DFT results

formula & space group & case & theory & result & expt. \\
\hline
GaInS$_3$ & R3m, No. 160 & - & r²SCAN+rVV10 & ρ 4.25 g/cm3; energy above the convex hull of competing phases 21 meV per atom; E$_{coh}$ 3.76 eV per atom & - \\
InNbRu$_2$ & Fm$\bar{3}$m, No. 225 & - & r2SCAN & ρ 10.68 g/cm3; E$_{coh}$ 5.72 eV per atom; electronic density of states at the Fermi level N(E$_F$) 0.04 per eV per atom & - \\
AlRu$_2$B$_2$ & Cmmm, No. 65 & spin-unpolarized & r2SCAN & ρ 7.93 g/cm3; E$_{coh}$ 6.09 eV per atom; electronic density of states at the Fermi level N(E$_F$) 0.319 per eV per atom & - \\
PtPd$_2$H$_2$ & Pbam, No. 55 & - & PBEsol & ρ 13.28 g/cm3; electronic density of states at the Fermi level N(E$_F$) 0.272 per eV per atom & - \\
1T-tantalum(IV) selenide & - & - & vdW-DF3-opt2 & ρ 8.69 g/cm3; energy above the convex hull of competing phases 20 meV per atom; electronic density of states at the Fermi level N(E$_F$) 0.52 per eV per atom & density = 8.569 g/cm³ (1T) \\
PbCdLa$_6$ & Fm$\bar{3}$m, No. 225 & - & r2SCAN & ρ 7.29 g/cm3; E$_{coh}$ 3.77 eV per atom; electronic density of states at the Fermi level N(E$_F$) 1.083 per eV per atom & - \\
rubidium hexahydroxostannate(IV) & R$\bar{3}$, No. 148 & - & r²SCAN+rVV10 & ρ 3.93 g/cm3; energy above the convex hull of competing phases -29 meV per atom; E$_{coh}$ 3.90 eV per atom & - \\
Mn$_2$CaAs$_2$ & P$\bar{3}$m1, No. 164 & - & r²SCAN+rVV10 & ρ 4.69 g/cm3; energy above the convex hull of competing phases -162 meV per atom; E$_{coh}$ 3.96 eV per atom & - \\